[HSE06 ΔSCF on r2SCAN+rVV10 geometries] dried non-crystalline SiO₂ with strained, surface-exposed Si and free OH at an areal density of 1.4 nm⁻², O atom (bonded to C, and to Si of the surface) of intact adsorbed CF3COOH, adsorbed at an areal density of 0.69/nm² (remark: not checked against measurements; one small patch, and a learned potential made the glass; the surface is metastable, as it has a lower form; at best metastable, as a reacted form is lower): ΔE_B(O 1s) relative to C-bonded O in CF₃COOH gas = 1.01 eV
[HSE06 ΔSCF] a-SiO₂/a-InGaZnO₄ stack, O atom (bonded to 1 Si at 1.64 Å and 2 In at 2.07 to 2.15 Å; at the interface) in a stack (remark: atoms' shifts narrowly missed their lab check; one small model of the interface): O 1s binding energy shift relative to the average inside the amorphous InGaZnO₄ = 1.06 eV